DFT results

When interstitial lithium (Li_i) diffusion in ruthenium monosilicide [Pm-3m] is calculated with DFT (r2SCAN), the local magnetic moment on Li in the most stable configuration is 0 Bohr magnetons, the ground-state relaxation volume is 19.1 Å³, the closest Li-Si contact in the lowest-energy structure is 2.10 Å and the closest Li-Ru contact in the lowest-energy structure is 2.37 Å.